Simulation summary

Crystal; Space group; Method; Result
Ba₃CrO₉Ta₂; P-3m1, trigonal; vdW-DF-cx; "DOS near EF (about ±0.4 eV) 0.147 states/eV per atom; spin polarisation near the Fermi level -67.71 %; largest on-site spin moment 2.254 Bohr magnetons"
AgAlMo₈Nb₄Ti₂; C2/m, monoclinic; DFT-HSE06; DOS near EF (about ±0.4 eV) 0.741 states/eV per atom